formula; space group; functional; result
Mg2IrSi; No. 194; r2SCAN; "shortest Ir–Si bond length 2.41 angstrom; shortest Mg–Ir bond length 2.82 angstrom"
Y5Ru4Sn; No. 123; r2SCAN; "spectral width of the hyperbolic regime 0.00 eV; average interband ε₂ between 800 and 2500 nm 29"
PdAu6In; No. 38; r2SCAN; "ε2^inter(0.5 eV) 49; ε2^inter(0.75 eV) 45; ε2^inter(1 eV) 33; ε2^inter(1.25 eV) 27; ε2^inter(1.5 eV) 17; ε2^inter(2 eV) 11"
cubic perovskite SrTcO3; -; r2SCAN; "Tc 4d PDOS per atom integrated over occupied states 4.8; Tc 4d-band center vs. VBM (occupied states) -4.07 eV; O 2p PDOS per atom integrated over occupied states 5.1; O 2p-band center vs. VBM (occupied states) -4.43 eV"
V3IrPt2; Imma; r2SCAN; total spin moment (SOC included) 0.12 μB per formula unit
V(BF4)F; No. 15; r2SCAN+U; "V 3d PDOS per atom integrated over occupied states 3.4; V 3d-band center vs. VBM (occupied states) -0.75 eV; B 2p PDOS per atom integrated over occupied states 0.8; B 2p-band center vs. VBM (occupied states) -10.18 eV; F 2p PDOS per atom integrated over occupied states 5.6; F 2p-band center vs. VBM (occupied states) -7.32 eV"
Y3RhIr2Sn3; P-62m; r2SCAN; bulk elastic modulus 124 GPa
AgHfF5; No. 71; r2SCAN; "Vzz(Ag) 7.35 ×10²¹ V/m²; Ag-site field-gradient asymmetry parameter 0.63; Vzz(Hf) 34.3 ×10²¹ V/m²; Hf-site field-gradient asymmetry parameter 0.12; unsigned quadrupole coupling constant (QCC) of Hf 2797 MHz; highest nuclear quadrupole resonance frequency of hafnium 598 MHz"
Ti3AuC; No. 11; r2SCAN; "Ti 3d PDOS per atom integrated over occupied states 2.9; occupied Ti 3d band centre relative to EF -1.94 eV; Au 5d PDOS per atom integrated over occupied states 9.5; occupied Au 5d band centre relative to EF -5.26 eV; C 2p PDOS per atom integrated over occupied states 3.4; occupied C 2p band centre relative to EF -3.59 eV"
Cs3Tl2PuO6; C2/m; r2SCAN; "shortest Pu–O bond length 1.92 angstrom; shortest Tl–O bond length 2.54 angstrom; shortest Cs–O bond length 2.90 angstrom"
CmCl5; P-1; r2SCAN+rVV10; "hole effective mass at 2° from the b axis 2.4 m0; hole effective mass at 8° from the c axis 12 m0"
Ni3MoTe4; No. 215; r2SCAN; heat of formation -0.18 eV per atom
NiRh2Pt6; No. 12; r2SCAN; maximum ρλ over the transport axes 18.2 ×10⁻¹⁶ Ω m²
Na3Pu4O12; No. 2; r2SCAN; heat of formation -2.71 eV per atom
Cu2SnSe2S; No. 36; r2SCAN; "real relative permittivity (n² − k²) at 633 nm 6.6; absorptive part ε2 of the complex permittivity for 633 nm light 9.4"
SrEuTe2; R-3m; r2SCAN+rVV10; "fraction of incident sunlight absorbed by an opaque specimen 79 %; visible light transmittance of a 10 nm film 83 %; spectral width of the hyperbolic regime 0.00 eV; average interband ε₂ between 800 and 2500 nm 1.9"